Computed values

- lakargiite (calcium zirconium oxide), (001) face, 11.1-Å-thick slab: MS1 (remark: doubtful: it includes the strain energy of another functional's geometry) surface energy per unit area 1.11 J/m²
- rhombohedral SnGeSeTe(010) (R3m), 10.4-Å-thick slab: r²SCAN-L (remark: doubtful: it includes the strain energy of another functional's geometry) surface energy per unit area 0.26 J/m²
- orthorhombic Li₅NBr₂(010) (Immm), 9.0-Å-thick slab: HISS (remark: doubtful: it includes the strain energy of another functional's geometry) surface energy per unit area 0.41 J/m²
- tetragonal Lu₂Au₂In(100) (P4/mbm), 11.6-Å-thick slab: PBEsol surface energy per unit area 1.50 J/m²
- tetragonal Mg₂ZnO₃(001) (P4/nmm), 12.7-Å-thick slab: HSE12s (remark: doubtful: it includes the strain energy of another functional's geometry) surface energy per unit area 0.71 J/m²
- orthorhombic HfFeB₄(010) (Cmmm), 9.0-Å-thick slab: HSE06 (remark: doubtful: it includes the strain energy of another functional's geometry) surface energy per unit area 3.07 J/m²
- monoclinic Fe₂Co₃Ni₄(100) (C2/m), 10.0-Å-thick slab: LDA (remark: doubtful: it includes the strain energy of another functional's geometry) surface energy per unit area 3.13 J/m²
- orthorhombic Ba₆Mg₂In(010) (Fmmm), 14.9-Å-thick slab: HSE06 (remark: doubtful: it includes the strain energy of another functional's geometry) surface energy per unit area 0.24 J/m²
- tetragonal BaMg₂Si₂(100) (I4/mmm), 13.8-Å-thick slab: HSEsol (remark: doubtful: it includes the strain energy of another functional's geometry) surface energy per unit area 0.99 J/m²
- tetragonal iron diindium tetraselenide(101) (I4̄2m), 5.1-Å-thick slab: r²SCAN+rVV10 (remark: doubtful: it includes the strain energy of another functional's geometry) surface energy per unit area 0.45 J/m²
- Ta3NbMo2 (P4/mmm), (110) surface, 9.1 Å film: PET-OMat-S (machine-learned potential) surface energy per unit area 2.40 J/m²
- trigonal Y₂Cu₂GeSn(112̄0) (P3m1), 8.7-Å-thick slab: r2SCAN surface energy per unit area 1.45 J/m²